Compound & Symmetry & Case & Theory & Remark & Result & measured \\
\hline
CoAgNi4Ga2 & I4/mmm & - & SCAN+rVV10 & - & electronic DOS in a window of about ±0.4 eV centered on the Fermi energy 0.529 states/eV per atom; spin polarization near E_F -27.92 %; highest spin moment of any atom 1.901 μB & - \\
CSi11 & P-4m2 & - & DFT-PBEsol & - & electronic DOS in a window of about ±0.4 eV centered on the Fermi energy 0.071 states/eV per atom & - \\
Sn2Ge4Si3C3 & Cm & - & optPBE-vdW & - & electronic DOS in a window of about ±0.4 eV centered on the Fermi energy 0.179 states/eV per atom; Ge2SiC–Sn2SiC mixing energy (P3m1 endmembers as reference) 11.08 meV per atom & - \\
MgSn2As2 & C2/m & - & DFT-r2SCAN & - & electronic DOS in a window of about ±0.4 eV centered on the Fermi energy 0.247 states/eV per atom & - \\
ordered Zr0.5Ti0.5B2 & P6/mmm & superlattice period 1 + 1 & DFT-PBEsol & - & electronic DOS in a window of about ±0.4 eV centered on the Fermi energy 0.128 states/eV per atom; orientationally averaged unscreened plasma frequency 3.940 eV; intraband plasma energy for polarisation parallel to the basal plane 4.129 eV; bare c-axis plasma frequency ω_p,c 3.533 eV; direction-averaged ρλ 23.40 10⁻¹⁶ Ω m²; basal-plane ρλ 20.67 10⁻¹⁶ Ω m² & - \\
VCo3Al2 & P4/mmm & - & DFT-r2SCAN & - & electronic DOS in a window of about ±0.4 eV centered on the Fermi energy 0.542 states/eV per atom; spin polarization near E_F 69.31 %; ω_max(Γ) of the simulation cell 373.9 cm-1; highest spin moment of any atom 1.022 μB & - \\
Al5Ga & C2 & - & DFT-r2SCAN & - & electronic DOS in a window of about ±0.4 eV centered on the Fermi energy 0.198 states/eV per atom; ω_max(Γ) of the simulation cell 429.0 cm-1 & - \\
Mo2Ru2CoIrSi6 & Fmm2 & - & DFT (LDA) & - & electronic DOS in a window of about ±0.4 eV centered on the Fermi energy 0.453 states/eV per atom & - \\
VIr & C2/m & - & DFT (LDA) & - & electronic DOS in a window of about ±0.4 eV centered on the Fermi energy 1.095 states/eV per atom & - \\
Y6Zn3AlGa2 & Immm & uniaxially strained by +3.6% along [001] & DFT-r2SCAN & - & electronic DOS in a window of about ±0.4 eV centered on the Fermi energy 0.574 states/eV per atom; strain energy E_s 9.846 meV per atom; uniaxial stress (tension positive) 3.832 GPa & - \\
ZrNb5C6 & P4/mmm & - & DFT (LDA) & - & electronic DOS in a window of about ±0.4 eV centered on the Fermi energy 0.355 states/eV per atom & - \\
Y3AgZn2 & P4/mmm & - & vdW-DF2 & - & electronic DOS in a window of about ±0.4 eV centered on the Fermi energy 0.955 states/eV per atom & - \\
PbP & C2/m & - & optB88-vdW & - & electronic DOS in a window of about ±0.4 eV centered on the Fermi energy 0.452 states/eV per atom & - \\
antiperovskite Sc3InN & - & - & optB88-vdW & - & electronic DOS in a window of about ±0.4 eV centered on the Fermi energy 0.484 states/eV per atom & - \\
Zr4C3P & Pm-3m & - & DFT-r2SCAN & - & electronic DOS in a window of about ±0.4 eV centered on the Fermi energy 0.213 states/eV per atom; VRH shear modulus G 144.7 GPa; Hill-averaged Young's modulus 349.4 GPa; ω_max(Γ) of the simulation cell 495.7 cm-1; ZrC–ZrP mixing energy (Fm-3m endmembers as reference) 200.6 meV per atom; Voigt-Reuss-Hill Poisson ratio ν_VRH 0.207 & - \\
La3LuCu4O4 & I4mm & - & DFT-r2SCAN & - & electronic DOS in a window of about ±0.4 eV centered on the Fermi energy 0.202 states/eV per atom & - \\
WRh3 & P63/mmc & - & DFT-HSE06 & - & electronic DOS in a window of about ±0.4 eV centered on the Fermi energy 0.538 states/eV per atom & - \\
Pt & Fm-3m & - & DFT-PBEsol & - & electronic DOS in a window of about ±0.4 eV centered on the Fermi energy 1.514 states/eV per atom; orientationally averaged unscreened plasma frequency 8.896 eV; direction-averaged ρλ 3.448 10⁻¹⁶ Ω m² & plasma energy = 5.1 eV \\
Cu5Sn & P2/m & - & BEEF-vdW & - & electronic DOS in a window of about ±0.4 eV centered on the Fermi energy 0.291 states/eV per atom & - \\
V2Se3Te & P-6m2 & - & DFT (LDA) & - & electronic DOS in a window of about ±0.4 eV centered on the Fermi energy 0.723 states/eV per atom; spin polarization near E_F -11.70 %; highest spin moment of any atom 0.683 μB & - \\
RuTi2 & I4/mmm & - & DFT-HSE06 & - & electronic DOS in a window of about ±0.4 eV centered on the Fermi energy 0.718 states/eV per atom; ω_max(Γ) of the simulation cell 362.9 cm-1 & - \\
CaMg3La2 & P4/mmm & - & DFT-r2SCAN & - & electronic DOS in a window of about ±0.4 eV centered on the Fermi energy 0.903 states/eV per atom; ω_max(Γ) of the simulation cell 204.7 cm-1 & - \\
TiNb2Al9 & Fmmm & at 10 GPa & DFT-HSE06 & - & electronic DOS in a window of about ±0.4 eV centered on the Fermi energy 0.216 states/eV per atom & - \\
Y6Sb3Te2Se & C2/m & - & OFR2 & - & electronic DOS in a window of about ±0.4 eV centered on the Fermi energy 0.387 states/eV per atom; Y2SbTe–Y2SbSe mixing energy (P4/mmm endmembers as reference) -3.097 meV per atom & - \\
Mo3RuCN & C2 & - & DFT (LDA) & - & electronic DOS in a window of about ±0.4 eV centered on the Fermi energy 0.662 states/eV per atom & - \\
Ba2Ga2AlSi & P-4m2 & - & MS0 & - & electronic DOS in a window of about ±0.4 eV centered on the Fermi energy 0.330 states/eV per atom & - \\
AgCuGa4 & P4/mmm & - & BEEF-vdW & - & electronic DOS in a window of about ±0.4 eV centered on the Fermi energy 0.340 states/eV per atom & - \\
Ge3Sb2Se2Te4 & R3m & - & optPBE-vdW & - & electronic DOS in a window of about ±0.4 eV centered on the Fermi energy 0.271 states/eV per atom & - \\
NbRh2Al3 & P4/mmm & - & DFT-HSE06 & - & electronic DOS in a window of about ±0.4 eV centered on the Fermi energy 0.281 states/eV per atom; ω_max(Γ) of the simulation cell 415.9 cm-1 & - \\
Fe2As & P4/nmm & - & DFT-r2SCAN & - & electronic DOS in a window of about ±0.4 eV centered on the Fermi energy 0.572 states/eV per atom; spin polarization near E_F -36.15 %; highest spin moment of any atom 2.958 μB & ordered moment = 2.05 μB (for Fe, 290 K, Fe II site) \\
ordered Ga1.5Al0.5Se0.5Te1.5S & Cm & - & BEEF-vdW & - & electronic DOS in a window of about ±0.4 eV centered on the Fermi energy 0.087 states/eV per atom & - \\
CrCo4 & I4/m & - & DFT-PBEsol & doubtful & electronic DOS in a window of about ±0.4 eV centered on the Fermi energy 1.446 states/eV per atom; spin polarization near E_F -19.33 %; VRH shear modulus G 133.8 GPa; Hill-averaged Young's modulus 334.9 GPa; C11 364.6 GPa; C12 125.2 GPa & - \\